Calculated properties

r²SCAN predicts that Y6As3P2S (space group C2/m) has a formation enthalpy of -1.95 eV atom⁻¹. r²SCAN gives Ca2ZnIn3 (space group Pmm2) a formation enthalpy of -0.49 eV atom⁻¹. r²SCAN predicts that Na2LiCdCl5 (space group Cmc2_1) has a formation enthalpy of -1.82 eV atom⁻¹. r²SCAN gives NaAg2BiO4 (space group P4/nmm) a formation enthalpy of -0.82 eV atom⁻¹. r²SCAN+rVV10 predicts that Cs4TeS (space group P4/mmm) has a formation enthalpy of -1.23 eV atom⁻¹. r²SCAN predicts that Sc6Cu5Zn (space group Cmmm) has a formation enthalpy of -0.29 eV atom⁻¹. r²SCAN predicts that LiTaOsSi (space group F-43m) has a formation enthalpy of -0.52 eV atom⁻¹. r²SCAN predicts that Ti2VAuN (space group P4/mmm) has a formation enthalpy of -1.05 eV atom⁻¹. r²SCAN+U gives NaCo2As3O10 (space group P-1) a formation enthalpy of -1.53 eV atom⁻¹. r²SCAN gives Ba4CuGa3 (space group Pmm2) a formation enthalpy of -0.34 eV atom⁻¹. r²SCAN gives Nb13In3 (space group Amm2) a formation enthalpy of -0.01 eV atom⁻¹. r²SCAN predicts that Rb3Na2InF9 (space group P-3m1) has a formation enthalpy of -2.77 eV atom⁻¹. r²SCAN predicts that SrGaS3 (space group P-1) has a formation enthalpy of -1.38 eV atom⁻¹. r²SCAN+rVV10 gives CaOsBr6 (space group C2/m) a formation enthalpy of -0.93 eV atom⁻¹. r²SCAN+rVV10 gives C14H12ClNO3S (space group P-1) a formation enthalpy of -0.20 eV atom⁻¹. r²SCAN predicts that Co5Ni7 (space group Cmmm) has a formation enthalpy of 0.00 eV atom⁻¹.